Computed values

hydroxylated α-cristobalite SiO2(101) (single silanols, 4.9 OH/nm²), band of the O-H stretch of hydrogen-bonded OH bonded to Si (one mode per cell) at the reacting site after the step O-SiMe3* + HfCl4 → O-HfCl3* + SiMe3Cl (earlier: SiMe3(NMe2) binds at O-H and loses NMe2 as HNMe2), cell area 1.6 nm² by r2SCAN+rVV10 (remark: such values missed their lab check in r2SCAN+rVV10; the product may have lower forms; rough for a hydrogen-bonded group) => anharmonic wavenumber (Morse estimate) 3418 cm-1